DFT results

Calculations on the (103) surface plane of MnMoZr (space group #74) with r²SCAN yield an adsorption energy of whole H2 in r2SCAN of -0.42 eV. With r²SCAN, we obtain for the (100) surface plane of TiGdO$_3$ (space group #62) an adsorption energy of whole H2 in r2SCAN of -0.13 eV.